{"formula": "GeSe₂ (germanium(IV) selenide)", "sg": "I-42d", "case": "(110) slab, 15.0 Å film", "xc": "LDA", "electron affinity χ [eV]": 4.98}
{"formula": "α-ditantalum carbide", "case": "B_{C}, 1 in 9", "xc": "PBEsol", "remark": "doubtful: the average over energy may be far from the value at the Fermi level itself, and can even change the other way", "N(E) within ~0.4 eV of EF [states/eV per atom]": 0.316}
{"formula": "CuSnAs2", "sg": "I-42d", "case": "(110) surface, 6.2 Å film", "xc": "PBE", "E_surf [J m-2]": 0.50}
{"formula": "WSSe", "sg": "P-3m1", "case": "2D sheet, 1 layer", "xc": "HSE06@PBE", "remark": "doubtful", "electron affinity χ [eV]": 3.64}